Simulation summary

1. short-circuited W(110)/Hf0.5Zr0.5O2(001)/W(110) capacitor with a polar Pca2_1 film, 8 cation planes thick, ordered alloy, bcc W strained to fit the film, abrupt single-domain model, polarization counted from cubic fluorite, with Mo in place of the metal of the electrode's first plane at its top interface, polarized away from the top interface, at the interface that the polarization points away from: r2SCAN+rVV10 (remark: not checked against measurements) areal number density of film Hf to electrode Mo contacts 11.4 per nm², closest Hf(film)···Mo(electrode) contact 2.95 Å, mean contact distance d(Hf_film–Mo_electrode) 3.37 Å